compound, system, method, remark, result
"aminated monoclinic HfO2(001), with 3.8 bridging NH2 and 3.8 bridging OH per nm²", "surface Hf atom (bonded to 6 O, and to O of the adsorbate; 1.6 Å below the adsorbate-free surface's top heavy atom) beside reacted atomic O (turned into H2NO (with NH2 from the slab, on Hf)), coverage 0.95 per nm²", HSE06 ΔSCF on r2SCAN+rVV10 geometries, "its lab check passed, but had no case like this; the surface is metastable, as it has a lower form; its calibration, in a metal, may not carry over; other products may be lower; less sure for a transition metal in a compound", "Hf 4f7/2 core-level binding energy (CLBE, from the surface's pre-adsorption vacuum level, aligned to one measured peak) 20.78 eV"
a-InGaO (In:Ga = 2:1), "In atom (bonded to 5 O; 3.21 Å from the defect) at an O vacancy holding two H (charge +2; as one H on metal and a hydroxyl; the missing O was bonded to 1 In and 2 Ga; nearest metals Ga at 1.8 Å, Ga at 2.0 Å, In at 2.6 Å, In at 3.3 Å and In at 3.3 Å)", r2SCAN, "not checked against measurements; a learned potential made the glass; includes a lasting rearrangement of the glass; without the cell's charged background, about 0.2 eV higher per unit of positive charge; with the core hole its sign may differ", "In 1s binding energy shift in the initial-state approximation, relative to the In mean in the pristine film 0.16 eV; ΔE_B(In 1s, initial state) with respect to the same site in the defect-free cell 0.25 eV"
HCOO on the (321) surface of molybdenum precovered with 5.4 iodine atoms per nm², 1.11 nm² cell, rev-vdW-DF2, "the layer rearranges into a higher form than its reference, and a lower one may exist", "d(O_ads–Mo_surf), shortest 2.10 Å; r_max(O–C), adsorbate-internal bonds 1.27 Å; C-H bond length of the adsorbed species 1.10 Å"
"slab model of the orthorhombic Pca21 Hf0.5Zr0.5O2 (001) surface (free-standing, 6 cation layers)", "polar axis c, Hf and Zr in alternate planes, with 1 × (O replaced by 2 Cl) on each face per 26 Å² cell, faces named by its polarization as cut", r2SCAN+rVV10, "not checked against measurements; the film left that phase as it relaxed, and what it became depends on the search", mean bond length of Cl bound to 1 cation (at the polarization's negative face) 2.39 Å; mean Bader charge of Cl bound to 1 cation (at the polarization's negative face) -0.62 e